Computed values

formula	case	theory	remark	result
gaseous AlF(NH2)2	name: diamidofluoroaluminium	G0W0@ωB97X-D3(BJ)//ωB97X-D3(BJ)	-	vertical ionization energy from occupied level 1 (counted from the HOMO, degenerate levels as one) 10.0 eV
gaseous Ga(vinyl)3	name: trivinylgallium	G0W0@ωB97X-D3(BJ)//ωB97X-D3(BJ)	-	vertical ionization energy from occupied level 1 (counted from the HOMO, degenerate levels as one) 10.0 eV
gaseous Al2Me6	name: trimethylaluminium dimer	G0W0@ωB97X-D3(BJ)//ωB97X-D3(BJ)	-	vertical ionization energy from occupied level 1 (counted from the HOMO, degenerate levels as one) 9.9 eV
gaseous HfI(NMe2)	name: (dimethylamido)iodohafnium	G0W0@ωB97X-D3(BJ)//ωB97X-D3(BJ)	not checked against measurements	vertical ionization energy from occupied level 1 (counted from the HOMO, degenerate levels as one) 6.6 eV; vertical ionization energy from occupied level 2 (counted from the HOMO, degenerate levels as one) 9.2 eV; vertical ionization energy from occupied level 3 (counted from the HOMO, degenerate levels as one) 9.8 eV; vertical ionization energy from occupied level 4 (counted from the HOMO, degenerate levels as one) 10.7 eV; vertical ionization energy from occupied level 5 (counted from the HOMO, degenerate levels as one) 12.1 eV; vertical ionization energy from occupied level 6 (counted from the HOMO, degenerate levels as one) 13.7 eV
gaseous MoCpMe(CO)	name: carbonyl(cyclopentadienyl)(methyl)molybdenum	G0W0@ωB97X-D3(BJ)//ωB97X-D3(BJ)	not checked against measurements; a ground state's spin is unsure	vertical ionization energy from occupied level 1 (counted from the HOMO, degenerate levels as one) 6.9 eV; vertical ionization energy from occupied level 2 (counted from the HOMO, degenerate levels as one) 7.2 eV; vertical ionization energy from occupied level 3 (counted from the HOMO, degenerate levels as one) 7.5 eV; vertical ionization energy from occupied level 4 (counted from the HOMO, degenerate levels as one) 7.7 eV; vertical ionization energy from occupied level 5 (counted from the HOMO, degenerate levels as one) 8.8 eV; vertical ionization energy from occupied level 6 (counted from the HOMO, degenerate levels as one) 9.1 eV
gaseous CuCl(NCMe)	name: (acetonitrile)chlorocopper	G0W0@ωB97X-D3(BJ)//ωB97X-D3(BJ)	not checked against measurements	vertical ionization energy from occupied level 1 (counted from the HOMO, degenerate levels as one) 8.8 eV; vertical ionization energy from occupied level 2 (counted from the HOMO, degenerate levels as one) 8.9 eV; vertical ionization energy from occupied level 3 (counted from the HOMO, degenerate levels as one) 9.8 eV; vertical ionization energy from occupied level 4 (counted from the HOMO, degenerate levels as one) 10.4 eV; vertical ionization energy from occupied level 5 (counted from the HOMO, degenerate levels as one) 11.0 eV; vertical ionization energy from occupied level 6 (counted from the HOMO, degenerate levels as one) 14.5 eV
gaseous NiCl(OH)	name: chloro(hydroxo)nickel	G0W0@ωB97X-D3(BJ)//ωB97X-D3(BJ)	not checked against measurements	vertical ionization energy from occupied level 1 (counted from the HOMO, degenerate levels as one) 11.4 eV; vertical ionization energy from occupied level 2 (counted from the HOMO, degenerate levels as one) 11.4 eV; vertical ionization energy from occupied level 3 (counted from the HOMO, degenerate levels as one) 11.6 eV; vertical ionization energy from occupied level 4 (counted from the HOMO, degenerate levels as one) 11.7 eV; vertical ionization energy from occupied level 5 (counted from the HOMO, degenerate levels as one) 11.9 eV; vertical ionization energy from occupied level 6 (counted from the HOMO, degenerate levels as one) 12.2 eV
gaseous InCl3(OH2)	name: aquatrichloroindium	G0W0@ωB97X-D3(BJ)//ωB97X-D3(BJ)	-	vertical ionization energy from occupied level 1 (counted from the HOMO, degenerate levels as one) 11.6 eV
gaseous SiF2(NH2)2	name: diaminodifluorosilane	G0W0@ωB97X-D3(BJ)//ωB97X-D3(BJ)	-	vertical ionization energy from occupied level 1 (counted from the HOMO, degenerate levels as one) 11.0 eV; vertical ionization energy from occupied level 2 (counted from the HOMO, degenerate levels as one) 14.5 eV; vertical ionization energy from occupied level 3 (counted from the HOMO, degenerate levels as one) 15.0 eV; vertical ionization energy from occupied level 4 (counted from the HOMO, degenerate levels as one) 15.5 eV; vertical ionization energy from occupied level 5 (counted from the HOMO, degenerate levels as one) 16.4 eV; vertical ionization energy from occupied level 6 (counted from the HOMO, degenerate levels as one) 16.9 eV
gaseous Mg(NH2)	name: amidomagnesium	G0W0@ωB97X-D3(BJ)//ωB97X-D3(BJ)	not checked against measurements	vertical ionization energy from occupied level 1 (counted from the HOMO, degenerate levels as one) 7.3 eV; vertical ionization energy from occupied level 2 (counted from the HOMO, degenerate levels as one) 8.6 eV; vertical ionization energy from occupied level 3 (counted from the HOMO, degenerate levels as one) 12.0 eV; vertical ionization energy from occupied level 4 (counted from the HOMO, degenerate levels as one) 12.3 eV; vertical ionization energy from occupied level 5 (counted from the HOMO, degenerate levels as one) 15.0 eV; vertical ionization energy from occupied level 6 (counted from the HOMO, degenerate levels as one) 24.7 eV
gaseous BH2(vinyl)	name: vinylborane	G0W0@ωB97X-D3(BJ)//ωB97X-D3(BJ)	-	vertical ionization energy from occupied level 1 (counted from the HOMO, degenerate levels as one) 10.9 eV; vertical ionization energy from occupied level 2 (counted from the HOMO, degenerate levels as one) 12.3 eV; vertical ionization energy from occupied level 3 (counted from the HOMO, degenerate levels as one) 14.4 eV; vertical ionization energy from occupied level 4 (counted from the HOMO, degenerate levels as one) 15.9 eV; vertical ionization energy from occupied level 5 (counted from the HOMO, degenerate levels as one) 17.4 eV; vertical ionization energy from occupied level 6 (counted from the HOMO, degenerate levels as one) 19.8 eV
gaseous HfCl3(NHtBu)	name: (tert-butylamido)trichlorohafnium	G0W0@ωB97X-D3(BJ)//ωB97X-D3(BJ)	not checked against measurements	vertical ionization energy from occupied level 1 (counted from the HOMO, degenerate levels as one) 9.6 eV; vertical ionization energy from occupied level 2 (counted from the HOMO, degenerate levels as one) 11.7 eV; vertical ionization energy from occupied level 3 (counted from the HOMO, degenerate levels as one) 11.9 eV; vertical ionization energy from occupied level 4 (counted from the HOMO, degenerate levels as one) 11.9 eV; vertical ionization energy from occupied level 5 (counted from the HOMO, degenerate levels as one) 12.4 eV; vertical ionization energy from occupied level 6 (counted from the HOMO, degenerate levels as one) 12.6 eV